Computed values

Crystal	Symmetry	Case	Method	Result
Au4Zn4Ge	I4/mmm	with the lattice vectors of Au4Ag4Ge	HSE06	density of states within about 0.2 eV of the Fermi level 0.256 states/eV per atom
MoIr2	P6/mmm	-	PBEsol	volume 14.7 Å³ per atom
GeCO4	I-4	-	optB86b-vdW	volume 10.9 Å³ per atom
Pt4Au3Sn	I4/mmm	-	SG4	density of states within about 0.2 eV of the Fermi level 0.393 states/eV per atom